| Formula | System | Theory | Remark | Infrared intensity per cell for polarization perpendicular to the surface [km/mol] |
|---|---|---|---|---|
| α-cristobalite SiO2(101) slab bearing 4.9 single silanols (≡Si-OH) per square nanometer of surface | band of the Si-O stretch of OH bonded to Si (mixed with the motion of the slab's own bonds; the higher in wavenumber of 2 such; one mode per cell) at the reacting site after the step Mg-O-H* + HfCl4 → Mg-O-HfCl3* + HCl (earlier: MgCp2 binds at O-H and loses Cp as CpH, then H2O replaces the grafted group's Cp with OH, releasing CpH), simulation cell of 1.6 nm² | r2SCAN+rVV10 | not checked against measurements; the product may have lower forms | 26 |